We ran r²SCAN on Ag6Al3Ca2 (R-3c) and found that its 450 nm reflectance is 53 %, its 550 nm reflectance is 67 %, its 633 nm reflectance is 69 % and its 650 nm reflectance is 69 %. We ran r²SCAN+rVV10 on C8H17Cl4N3O4Sn (Ima2) and found that its mean Bader basin volume V_Bader of N is 11.0 Å3, its mean Bader basin volume V_Bader of H is 5.1 Å3, its mean Bader basin volume V_Bader of Sn is 11.6 Å3, its mean Bader basin volume V_Bader of C is 7.3 Å3, its mean Bader basin volume V_Bader of O is 16.6 Å3 and its mean Bader basin volume V_Bader of Cl is 35.6 Å3. When ordered FeTe1.5S0.5 (Pm) is calculated with r²SCAN, the formation energy from the elements is -0.10 eV per atom. When La4RhSi3 (Pmm2) is calculated with r²SCAN, the mean Bader basin volume V_Bader of La is 25.0 Å3, the mean Bader basin volume V_Bader of Rh is 26.7 Å3 and the mean Bader basin volume V_Bader of Si is 25.9 Å3. We ran r²SCAN on Ag3AlBa2In4 (P-4m2) and found that its number of electrons in occupied 5p states per Ba atom is 6.0, its occupied Ba 5p band center relative to the Fermi level is -13.72 eV, its number of electrons in occupied 4d states per Ag atom is 9.8, its occupied Ag 4d band center relative to the Fermi level is -4.96 eV, its number of electrons in occupied 5s states per In atom is 1.4 and its occupied In 5s band center relative to the Fermi level is -5.39 eV. We ran r²SCAN+rVV10 on CsKHgS2 (Cmme) and found that its electron effective mass along [010] is 0.30 m_0, its electron effective mass along [001] is 0.52 m_0 and its m_e* along a is 0.69 m_0. When CuSSe2SmSr (Cmcm) is calculated with r²SCAN shifted to the HSE06 gap, the RI at 589 nm (along a) is 2.80, the refractive index at 589 nm for light polarized along b is 2.72 and the index of refraction for c-polarized light (589 nm) is 2.75. We ran r²SCAN+rVV10 on beta-zirconium nitride bromide and found that its magnitude of the N quadrupole coupling constant is 0.417 MHz, its highest ν_NQR(N) is 0.312 MHz, its electric field gradient V_zz at Br is 7.67 ×10²¹ V/m², its Br-site field-gradient asymmetry parameter is 0.00, its magnitude of the Br quadrupole coupling constant is 57.2 MHz and its highest ν_NQR(Br) is 28.6 MHz. When CSeTi2 (R3m) is calculated with r²SCAN, the mean Bader basin volume V_Bader of Ti is 9.2 Å3, the mean Bader basin volume V_Bader of C is 13.9 Å3 and the mean Bader basin volume V_Bader of Se is 21.3 Å3. We ran r²SCAN+rVV10 on K2Sb2Te3S (P1) and found that its formation energy from the elements is -0.64 eV per atom. We ran r²SCAN on Li2BaCu2P2 (R-3m) and found that its real dielectric function ε_1(633 nm) is 8.9 and its imaginary permittivity ε″ at 633 nm is 7.3. When FeMoO6Ta (P4_2nm) is calculated with r²SCAN+U, the number of electrons in occupied 3d states per Fe atom is 6.1, the iron 3d band centre (filled states only, valence band top at zero) is -3.25 eV, the number of electrons in occupied 5d states per Ta atom is 2.3, the tantalum 5d band centre (filled states only, valence band top at zero) is -5.45 eV, the number of electrons in occupied 4d states per Mo atom is 3.5 and the molybdenum 4d band centre (filled states only, valence band top at zero) is -5.01 eV. When GaO6SbSr2 (I4/m) is calculated with r²SCAN, the number of electrons in occupied 5p states per Sb atom is 1.1, the antimony 5p band centre (filled states only, valence band top at zero) is -4.61 eV, the number of electrons in occupied 2p states per O atom is 5.2 and the oxygen 2p band centre (filled states only, valence band top at zero) is -1.98 eV. We ran r²SCAN+U+rVV10 on Br3Cl4Mn2Tl3 (Immm) and found that its m_e* along a is 0.32 m_0 and its electron effective mass along [010] is 0.49 m_0. When B2GaV5 (I4/mcm) is calculated with r²SCAN, the 450 nm reflectance is 52 %, the 550 nm reflectance is 51 %, the 633 nm reflectance is 53 % and the 650 nm reflectance is 53 %. When C9H14BrNO (Cc) is calculated with r²SCAN+rVV10, the formation energy from the elements is -0.14 eV per atom.